Computed values

According to GGA-PBE, Mn3Co (Cmmm) (remark: doubtful) has an electronic density of states near the Fermi level (within about 0.2 eV) of 1.618 states/eV per atom, an average Fermi velocity of 2.245 10⁵ m/s, a degree of spin polarisation around E_F of -1.83 % and a highest spin magnetic moment among all atomic sites of 1.587 μ_B. According to PET-OMAD-S+D3(BJ) (machine-learned potential), wurtzite GaSb (P63mc) (+1% biaxial strain in the (0001) plane) has a strain-induced change in total energy of 2.035 meV/atom and an average in-plane normal stress (+ tensile, − compressive) of 1.156 GPa.